DFT results

## triclinic Rb4KBaMg8Ga8(NO)F48·2H2O [P1]
DFT-r2SCAN results
signed distance to the hull of all other phases (positive above): 20 meV/atom
cohesive energy (E_coh): 4.43 eV per atom

## orthorhombic CoAlB3O7(OH) [Fmm2]
DFT-r2SCAN results
signed distance to the hull of all other phases (positive above): 60 meV/atom
cohesive energy (E_coh): 5.97 eV per atom

## monoclinic ordered FeGa1.5Al2.5 [Cm]
DFT-r2SCAN results
signed distance to the hull of all other phases (positive above): 48 meV/atom
cohesive energy (E_coh): 3.70 eV per atom

## Ca2LaYMg2Ta2O12 [P1]
DFT-r2SCAN results
signed distance to the hull of all other phases (positive above): -3 meV/atom

## CrTiMoO6 [P42nm]
r2SCAN+U results
signed distance to the hull of all other phases (positive above): 10 meV/atom

## trigonal InAlSn3N4 [P3m1]
r2SCAN+rVV10 results
signed distance to the hull of all other phases (positive above): 82 meV/atom
density of states at the Fermi level: 0.20 per eV per atom

## orthorhombic LaMn2SiC [Cmcm]
DFT-r2SCAN results
signed distance to the hull of all other phases (positive above): 41 meV/atom
density of states at the Fermi level: 0.40 per eV per atom

## orthorhombic ZrAu2AsP [Pmmn]
r2SCAN+rVV10 results
signed distance to the hull of all other phases (positive above): 42 meV/atom
density of states at the Fermi level: 0.31 per eV per atom

## triclinic Cs5CI4 [P-1]
DFT-r2SCAN results
signed distance to the hull of all other phases (positive above): 61 meV/atom

## rhombohedral LuCuO3 [R3c]
r2SCAN+U results
signed distance to the hull of all other phases (positive above): 135 meV/atom

## triclinic AuTaSbS5 [P-1]
r2SCAN+rVV10 results
signed distance to the hull of all other phases (positive above): 60 meV/atom

## rhombohedral Mg2Ti3O8 [R-3m]
DFT-HSE06 results
signed distance to the hull of all other phases (positive above): 128 meV/atom

## epsilon-Fe2N
DFT-r2SCAN results
signed distance to the hull of all other phases (positive above): 108 meV/atom
density of states at the Fermi level: 0.47 per eV per atom

## monoclinic ScTaO3S [C2/m]
r2SCAN+rVV10 results
signed distance to the hull of all other phases (positive above): 67 meV/atom

## MnNiCu2Al2 [P4/mmm]
DFT-r2SCAN results
signed distance to the hull of all other phases (positive above): 41 meV/atom
density of states at the Fermi level: 0.32 per eV per atom

## monoclinic Nd2Pd3Sb4 [P21/m]
r2SCAN+rVV10 results
signed distance to the hull of all other phases (positive above): 30 meV/atom
density of states at the Fermi level: 0.44 per eV per atom

## monoclinic Au2Sc2SnS4 [Cm]
r2SCAN+rVV10 results
signed distance to the hull of all other phases (positive above): 50 meV/atom

## monoclinic Cu8Al4CrGeO14 [Cm]
r2SCAN+U results
signed distance to the hull of all other phases (positive above): 21 meV/atom

## Bi2Sb2TeSe5 [P-1]
r2SCAN+rVV10 results
signed distance to the hull of all other phases (positive above): 27 meV/atom

## Ca3TiOS4 [P-1]
DFT-r2SCAN results
signed distance to the hull of all other phases (positive above): 64 meV/atom

## trigonal Cu5FeAlRh5O13 [P3m1]
r2SCAN+U results
signed distance to the hull of all other phases (positive above): 15 meV/atom

## monoclinic Ag4CoS3 [Pc]
r2SCAN+rVV10 results
signed distance to the hull of all other phases (positive above): 40 meV/atom
cohesive energy (E_coh): 3.57 eV per atom
density of states at the Fermi level: 0.10 per eV per atom

## triclinic LaCu2InO5 [P1]
DFT-r2SCAN results
signed distance to the hull of all other phases (positive above): 52 meV/atom

## Mg2Ga2PN5 [Pc]
r2SCAN+rVV10 results
signed distance to the hull of all other phases (positive above): 10 meV/atom